Computed values

[MACE-MPA-0 (machine-learned potential)] Bi4 Mg1 O8 (P-1, triclinic): bulk modulus K = 77 GPa
[r²SCAN] La2 Ni1 Zn1 (Amm2, orthorhombic), +1.5% biaxial strain parallel to (001): volume per atom = 25.8 Å³/atom
[PBEsol] C2 Lu4 S1 Se1 (P-6m2, hexagonal): ΔEf = -1.29 eV per atom
[r²SCAN] NaRb2TlCl6 (R-3): static εr = 9.4